Simulation summary

| Compound | Method | Remark | Eth (thermochemical, 0 K) [eV] |
|---|---|---|---|
| the gas-phase ion-pair formation e⁻ + BHBr → BH⁺ + Br⁻ + e⁻ | CCSD(T)//ωB97X-D3(BJ) | not checked against measurements | 10.01 |
| the gas-phase dissociative electron attachment e⁻ + AlH(OH) → Al(OH) + H⁻ | r2SCAN-D4//ωB97X-D3(BJ) | not checked against measurements | 1.03 |